First-principles data

Compound & Space group & Case & Method & Remark & Result \\
\hline
reaction Rh(cod)* → Rh(cyclo[CCH2CH2CHCHCH2CH2CH])* + H* on Rh(211) & - & cod: 1,5-cyclooctadiene & harmonic transition-state theory on rev-vdW-DF2 & this method missed its lab check on barriers & 200 °C forward rate constant, log10(k/s⁻¹) 11.5; 300 °C forward rate constant, log10(k/s⁻¹) 11.7; 400 °C forward rate constant, log10(k/s⁻¹) 11.9; log10 of the reverse reaction rate per site in s⁻¹ at unit coverages and 300 °C 9.1 \\
C & Fd-3m, no. 227 & aluminum hopping between interstitial positions, path: the lowest for long-range travel, charge +3 & r2SCAN & - & E_mig 1.88 eV \\
gas-phase reaction MoCl5 + H2O → MoCl4(OH) + HCl & - & - & r2SCAN-D4//PBE0-D3(BJ) & not checked against measurements; the barrier from the reactants' complex may be much higher & single-step enthalpy of the transition state relative to separated reactants at 298 K 5.6 kJ mol⁻¹ \\
Ga1 In1 O4 Zn1 & P2/m, no. 10 & rhenium substituting for gallium (Re_Ga), Ga and Zn ordered in rows, charge +3, spin 1/2, about Cs symmetry, nucleus: O with 1 Re at 1.79 Å, 1 Ga at 2.07 Å and 1 Zn at 2.22 Å, 1.79 Å from the atom with the most spin, mean of 2 alike & r2SCAN on HSE06 geometries & - & quadrupolar coupling constant χ of oxygen-17 3.29 MHz; site spin magnetisation (Voronoi-cell integration) 0.028 electrons \\
In-Ga-Zn oxide (amorphous, 2:1:2 metal atomic ratio) & - & In atom (neighbours O at 2.12, 2.15, 2.17, 2.20 and 2.24 Å; nearest metal Ga at 2.96 Å; 2.19 Å from the defect) at an O vacancy (charge +1; the missing O was bonded to 2 In and 2 Zn; nearest metals Zn at 1.8 Å, Zn at 1.9 Å, In at 2.2 Å, In at 2.6 Å and Ga at 3.3 Å) & HSE06 on r2SCAN geometries & not checked against measurements; a learned potential made the glass; it may ionize in a larger cell; this method's Ga and In couplings were 30 to 70% too small in two measured radicals; the isotropic part lacks core polarization; this form is never the stable one in HSE06 & Fermi contact term for ¹¹⁵In 296 MHz; smallest-magnitude principal value of the ¹¹⁵In hyperfine tensor 277 MHz; middle eigenvalue of the In-115 hyperfine matrix (ordered by magnitude) 280 MHz; ¹¹⁵In A-tensor principal value (largest by absolute value) 331 MHz \\
Si(100)-(2×1), with one OH and one H on each dimer, and every OH on the same side of the row, then modified (OH replaced by F: 1.7 per nm²) & - & recoil ejection of F from the surface, kick along the outward normal to the F atom, which has 1 F-Si bond to the surface and lies 0.66 Å below the highest atom, 1.18 nm² cell at 0 K & r2SCAN molecular dynamics & not checked against measurements & residual outward E_k of escaped F (est., E_recoil = 6.878 eV) 0.17 eV; residual outward E_k of escaped F (est., E_recoil = 8.41 eV) 2.00 eV \\
P21/c-phase Hf0.5Zr0.5O2 with 3.12% of cation sites Y, 3.12% of cation sites Ga and 1.56% of O sites vacant to compensate charge & - & stress-free, one quasi-random Hf15Zr15YGaO63 cell & PBEsol & not checked against measurements & relative energy with respect to the ferroelectric Pca2_1 phase -49.1 meV per formula unit \\
gas-phase reaction [LuH3]2 → 2 LuH3 & - & - & a collision-limit estimate on r2SCAN-D4//PBE0-D3(BJ) & not checked against measurements & upper limit of log10 k∞ (k∞ in s⁻¹) at 200 °C -12.1; upper limit of log10 k∞ (k∞ in s⁻¹) at 300 °C -6.6; upper limit of log10 k∞ (k∞ in s⁻¹) at 400 °C -2.8 \\
a-Si3N4 with 4.3 NH2/nm² and 4.3 NH/nm² & - & bis(ethylcyclopentadienyl)ruthenium adsorbed on a full inhibitor layer of butyltrihydroxysilane (bound by Si(nBu)(OH)3 + NH2* → SiC4H11O3* + NH3; 3.4 per nm²), 1.16 nm² cell & transition-state theory on r2SCAN+rVV10 & not checked against measurements; one patch of a glass that a learned potential made; the slab has a lower form; with estimated vibrations & Arrhenius parameter E_a of molecular desorption at 250 °C 0.84 eV; log10 of the attempt frequency for molecular desorption in s⁻¹ at 250 °C 18.2; log10 of the rate constant for non-dissociative desorption in s⁻¹ at 150 °C 8.2; log10 of the rate constant for non-dissociative desorption in s⁻¹ at 250 °C 10.1; log10 of the rate constant for non-dissociative desorption in s⁻¹ at 350 °C 11.4 \\
In-Ga-Zn oxide (amorphous, 4:2:3 metal atomic ratio) & - & O atom (bonded to 2 In and 2 Zn at 1.96 to 2.21 Å), defect-free, quenched sample 2 & r2SCAN & such values missed their lab check; a learned potential made the glass & ¹⁷O quadrupolar coupling constant C_Q -2.87 MHz; EFG asymmetry parameter η 0.72 \\
Me-amd adsorbed on Al/Ni-terminated NiAl(110) precovered with 4.9 CN per nm² & - & 1.64 nm² cell, Me-amd: N,N'-dimethylacetamidinate & RPBE//rev-vdW-DF2 & the same calculation in rev-vdW-DF2 missed its lab check on clean surfaces & formation energy taking CH4(g), NH3(g) and H2(g) as reference states 4.84 eV \\
rutile-phase TiO2 with 2 substitutional Te on the Ti sublattice per 8-formula-unit supercell & - & one quasi-random cell, stress-free, space group Cm, the ideal rutile cell's axes a ≤ b, single domain at 0 K and fixed strain & PBEsol & the same calculation in r2SCAN+rVV10 missed its lab check; a very soft mode makes the permittivity uncertain along one axis; the cell is polar, so this may be a frozen ferroelectric's response; undoped rutile TiO2 comes out much too soft & average static permittivity ⟨ε_s⟩ 263; static dielectric constant along a 317; zero-frequency dielectric constant for E ∥ b 317; static permittivity parallel to the c axis 156 \\